Simulation summary

Ti5Te4 in I4/m, lithium incorporated on the titanium sublattice (7-fold site), 1 in 15
functional: PBEsol
density of electronic states g(E) within roughly 0.4 eV on either side of the Fermi level: 0.865 states/eV per atom

Ta2MoVS8 in Pmm2, Cl substituting for S (next to 2 Ta and 1 V), 6.25% Cl
functional: HSE06+D3(BJ)
density of electronic states g(E) within roughly 0.4 eV on either side of the Fermi level: 0.118 states/eV per atom
spin polarization around the Fermi energy: -14.36 %
net spin magnetization integrated over the cell: 3 μ_B
largest local spin magnetic moment μ_spin: 1.427 μ_B

ScTi2Ru3 in P4/mmm, gold incorporated on the ruthenium sublattice (next to 6 Ru and 8 Ti), 1 in 12
functional: r2SCAN
remark: doubtful
density of electronic states g(E) within roughly 0.4 eV on either side of the Fermi level: 0.306 states/eV per atom

Pd2Au5Zn in Pbam, nickel incorporated on the gold sublattice (site 3 of 3), 1 in 20
functional: r2SCAN
density of electronic states g(E) within roughly 0.4 eV on either side of the Fermi level: 0.355 states/eV per atom

Mo4Al3 in I4/mmm, neutral molybdenum monovacancy (next to 6 Al and 8 Mo), 35-atom cell
functional: r²SCAN-L
density of electronic states g(E) within roughly 0.4 eV on either side of the Fermi level: 0.595 states/eV per atom

Rh6NiAl5 in Cmmm
functional: r2SCAN
density of electronic states g(E) within roughly 0.4 eV on either side of the Fermi level: 0.321 states/eV per atom
spin polarization around the Fermi energy: -39.79 %
largest local spin magnetic moment μ_spin: 1.071 μ_B

Ti3Nb3Si4 in Amm2
functional: mBEEF
density of electronic states g(E) within roughly 0.4 eV on either side of the Fermi level: 0.394 states/eV per atom

Fe3Co2Ni7 in Amm2
functional: HSE03
density of electronic states g(E) within roughly 0.4 eV on either side of the Fermi level: 0.239 states/eV per atom
spin polarization around the Fermi energy: -16.79 %
largest local spin magnetic moment μ_spin: 3.382 μ_B

Nb6PtAg in Pm-3
functional: HSE06
density of electronic states g(E) within roughly 0.4 eV on either side of the Fermi level: 0.840 states/eV per atom

La6RhZn2 in P-62m, neutral zinc monovacancy, 27-atom cell
functional: PBEsol
density of electronic states g(E) within roughly 0.4 eV on either side of the Fermi level: 1.223 states/eV per atom

PtNi2Al3 in P4/mmm
functional: r²SCAN+SOC
density of electronic states g(E) within roughly 0.4 eV on either side of the Fermi level: 0.392 states/eV per atom

SrPdCuGe2 in I-4m2, Zn substituting for Ge, 1 in 10
functional: PBEsol
density of electronic states g(E) within roughly 0.4 eV on either side of the Fermi level: 0.454 states/eV per atom